Calculated properties

DFT (r2SCAN) run on orthorhombic NaBa2Y3Ag3Te9 (Cmcm), (011) face finished: γ_surf = 0.3 J m-2